Relaxed structures from a DFT study of S on N's site next to a vacancy of Ga in GaN (P63mc)

They can include metastable forms, forms that only their symmetry keeps from distorting, and reference structures, such as a clean host or a free molecule. Many lattices were held, and may come from another functional. Learned potentials proposed many of the starting structures, and made any amorphous part.

A supercell with the defect (77 Ga, 77 N and 1 S atoms, charge +1, net moment 1 μB), relaxed in HSE06:
155
Lattice="11.1438 -2.7574 5.1846 -1.592 -8.2721 10.3692 6.3679 -5.5148 -10.3692" pbc="T T T"
N 7.959 -6.432 -8.414
Ga 6.363 -7.351 -7.789
N 9.56 -7.353 -5.832
N 12.735 -7.355 -5.825
N 6.364 -7.347 -5.836
N 4.774 -4.602 -5.835
Ga 6.373 -9.181 -5.186
Ga 4.776 -6.434 -5.189
Ga 7.962 -6.434 -5.233
Ga 11.146 -6.435 -5.188
N 7.959 -6.705 -3.311
N 6.13 -3.541 -3.311
N 6.356 -9.207 -3.231
N 9.563 -9.211 -3.232
N 12.741 -9.195 -3.238
N 15.916 -9.194 -3.243
N 4.764 -6.439 -3.228
N 11.153 -6.44 -3.228
N 3.159 -3.676 -3.231
Ga 4.764 -10.121 -2.59
Ga 7.958 -10.11 -2.593
Ga 11.157 -10.122 -2.596
Ga 14.33 -10.11 -2.594
Ga 6.313 -7.384 -2.568
Ga 9.605 -7.386 -2.57
Ga 12.751 -7.363 -2.594
Ga 15.916 -7.36 -2.604
Ga 4.718 -4.625 -2.568
S 7.96 -4.596 -1.111
N 6.365 -12.867 -0.635
N 4.761 -10.127 -0.638
N 7.958 -10.111 -0.638
N 11.158 -10.123 -0.643
N 14.331 -10.109 -0.639
N 3.176 -7.356 -0.638
N 6.334 -7.393 -0.629
N 9.583 -7.394 -0.63
N 12.741 -7.357 -0.64
N 4.722 -4.602 -0.628
N 11.199 -4.602 -0.628
N 3.176 -1.836 -0.635
Ga 4.768 -11.96 0.001
Ga 11.15 -11.954 0
Ga 7.953 -11.946 0.001
Ga 14.33 -11.945 0
Ga 6.349 -9.229 0.004
Ga 9.569 -9.231 0.005
Ga 12.74 -9.195 0
Ga 7.958 -6.593 0.014
Ga 4.758 -6.443 0.017
Ga 11.158 -6.443 0.013
Ga 14.331 -6.437 -0.002
Ga 3.138 -3.672 0.007
Ga 6.23 -3.599 0.015
Ga 1.583 -0.917 -0.001
N 7.955 -6.443 1.938
N 6.359 -3.674 1.938
N 9.555 -3.676 1.938
N 9.549 -14.705 1.952
N 4.775 -11.951 1.957
N 11.144 -11.951 1.952
N 14.324 -11.953 1.954
N 7.959 -11.949 1.958
N 3.191 -9.188 1.951
N 6.368 -9.194 1.952
N 9.554 -9.197 1.954
N 12.729 -9.194 1.953
N 1.594 -6.431 1.955
N 4.774 -6.434 1.96
N 11.135 -6.434 1.957
N 3.179 -3.676 1.955
Ga 6.368 -12.867 2.58
Ga 9.556 -12.868 2.586
Ga 12.733 -12.868 2.595
Ga 4.777 -10.108 2.586
Ga 7.96 -10.107 2.587
Ga 11.142 -10.117 2.596
Ga 14.311 -10.12 2.594
Ga 3.18 -7.353 2.596
Ga 6.358 -7.359 2.596
Ga 9.553 -7.36 2.595
Ga 12.719 -7.359 2.595
Ga 1.588 -4.594 2.595
Ga 4.765 -4.599 2.596
Ga 7.957 -4.598 2.564
Ga 11.151 -4.598 2.595
Ga 3.185 -1.839 2.586
Ga 6.365 -1.831 2.596
N 14.322 -15.632 4.543
N 9.558 -12.873 4.538
N 12.733 -12.87 4.546
N 1.616 -10.114 4.546
N 4.785 -10.104 4.537
N 7.961 -10.104 4.537
N 11.14 -10.114 4.549
N 3.186 -7.35 4.547
N 6.368 -7.354 4.545
N 9.544 -7.353 4.542
N 12.714 -7.358 4.545
N 1.593 -4.589 4.548
N 4.778 -4.595 4.543
N 7.957 -4.598 4.519
N 11.139 -4.595 4.543
N 6.371 -12.865 4.559
Ga 4.774 -11.947 5.136
Ga 7.966 -11.947 5.137
Ga 12.734 -14.707 5.181
Ga 11.146 -11.951 5.185
Ga 14.321 -11.952 5.184
Ga 3.197 -9.186 5.185
Ga 6.372 -9.19 5.181
Ga 9.552 -9.19 5.183
Ga 12.728 -9.194 5.188
Ga 1.599 -6.427 5.185
Ga 4.777 -6.433 5.181
Ga 7.956 -6.431 5.178
Ga 11.131 -6.434 5.182
Ga 3.187 -3.676 5.182
Ga 6.37 -3.679 5.177
Ga 9.544 -3.682 5.174
N 12.738 -14.707 7.134
N 11.168 -11.947 7.14
N 8.2 -11.813 7.058
N 3.173 -9.173 7.14
N 6.371 -9.185 7.141
N 9.566 -9.172 7.138
N 1.587 -6.429 7.137
N 4.778 -6.439 7.135
N 7.962 -6.43 7.132
N 11.147 -6.428 7.133
Ga 9.611 -12.897 7.801
Ga 12.756 -12.871 7.777
Ga 1.59 -10.109 7.78
Ga 11.15 -10.107 7.778
Ga 4.775 -10.049 7.801
Ga 7.966 -10.049 7.801
Ga 0.002 -7.351 7.78
Ga 3.178 -7.336 7.776
Ga 6.372 -7.34 7.776
Ga 9.558 -7.335 7.775
N 4.756 -10.064 9.741
N 7.983 -10.064 9.741
N 11.152 -10.106 9.732
N 6.373 -7.352 9.729
N 3.178 -7.336 9.73
N 9.56 -7.334 9.728
Ga 8.099 -11.871 10.384
Ga 11.19 -11.941 10.377
Ga 3.157 -9.16 10.373
Ga 6.37 -9.178 10.385
Ga 9.581 -9.158 10.375
N 11.146 -11.946 12.327
N 6.366 -9.193 12.329
N 9.552 -9.196 12.324
Ga 7.958 -10.106 12.965
